DFT results

Q: What does r²SCAN give for Na2ZnPtO4 (sodium zinc platinum oxide) (P2/c)?
A: The average electron effective mass is 1.53 m₀.

Q: What does r²SCAN give for the (1 1 0) surface of intermetallic Ti7Sn4 (C2/m)?
A: The molecular H2O adsorption energy (DFT, r2SCAN) is -1.08 eV.

Task: estimate the r²SCAN result for intermetallic LaMg4Ir (P-62m).
Answer: K_0 53 GPa

Task: estimate the r²SCAN result for the (1 0 4) surface of intermetallic CoCu3Al4 (P4/mmm).
Answer: surface formation energy 1.32 J m-2

Task: estimate the HSE result for Pb2SnO6 (lead tin oxide) (C2/c).
Answer: calculated minimum direct band gap 0.71 eV

Task: estimate the r2SCAN+rVV10 result for Ba6IrO2 (C2/c).
Answer: enthalpy of formation -1.28 eV per atom

Task: estimate the r²SCAN result for the (0 0 1) surface of Ba3In2O5Cl2 (I4/mmm).
Answer: surface formation energy 0.15 J m-2

Task: estimate the r²SCAN result for Mn5Al2Ge (manganese aluminum germanide) (I4/mmm).
Answer: magnetic moment 0.00 μ_B/atom